First-principles data

formula & case & theory & remark & ¹¹⁵In quadrupolar coupling constant C_Q [MHz] \\
\hline
InGaZnO$_4$ in a low-density amorphous state at 5.53 g/cm³ & In atom (bonded to 5 O at 2.04 to 2.21 Å), sample 8, generated by quenching, no defect introduced & HSE06 on r²SCAN geometries & such values missed their lab check, which had only other elements; a learned potential made the glass; the sign means little, as η is near 1 & -243 \\